With r²SCAN, we obtain for RuCoNi3Ag3 (P1) (remark: doubtful) a mixing enthalpy with respect to Cm RuCo4Ag3 and Cm RuNi4Ag3 of 0.807 meV atom⁻¹.